Compound & Symmetry & Method & Result \\
\hline
BaAu2Zn2 & No. 129 & r2SCAN meta-GGA & Ba-5d N(EF) per eV per Ba atom 0.59; Au-5d N(EF) per eV per Au atom 0.049; Zn-3d N(EF) per eV per Zn atom 0.004 \\
TiTa2Nb & No. 225 & r2SCAN meta-GGA & Ti-3d N(EF) per eV per Ti atom 1.51; Ta-5d N(EF) per eV per Ta atom 1.14; Nb-4d N(EF) per eV per Nb atom 0.96 \\
CrSi4P4 & No. 1 & r2SCAN meta-GGA & Cr-3d N(EF) per eV per Cr atom 0.91; Si-3p N(EF) per eV per Si atom 0.11; P-3p N(EF) per eV per P atom 0.064 \\
Sc10Sb3Te3 & No. 189 & r2SCAN meta-GGA & Sc-3d N(EF) per eV per Sc atom 0.66; Sb-5s N(EF) per eV per Sb atom 0.003; Sb-5p N(EF) per eV per Sb atom 0.060; Te-5s N(EF) per eV per Te atom 0.004; Te-5p N(EF) per eV per Te atom 0.054 \\